Compound, Symmetry, Functional, ΔHf [eV atom⁻¹]
Pa3RbS6, "P21/m, monoclinic", r²SCAN+rVV10, -1.83
LaNi2Ga2, P4/nmm, r²SCAN, -0.57
Fe2MgY6, "Immm, orthorhombic", r²SCAN, 0.03
Ho3Li4SbSe8, "R-3m, rhombohedral", r²SCAN, -1.65
CoLa2Ba, "R-3m, rhombohedral", r²SCAN, 0.07
YCuSnTe3, Cmcm, r²SCAN+rVV10, -0.77
CsHP2O6, P-1, r²SCAN, -2.18
GaPbTeO6, "P-31c, trigonal", r²SCAN, -1.37
CaYPd4Ga2, P-6m2, r²SCAN, -0.83
Ca3Rh4Si4, I-43m, r²SCAN, -0.96
Mo6Nb5Zr, "Immm, orthorhombic", r²SCAN, -0.08
MnB2H8, "I41/acd, tetragonal", r²SCAN, -0.12